Calculations on Al2Sc6NO (space group Fm-3m) with SevenNet-0 (machine-learned potential) yield a bulk modulus of 89 GPa.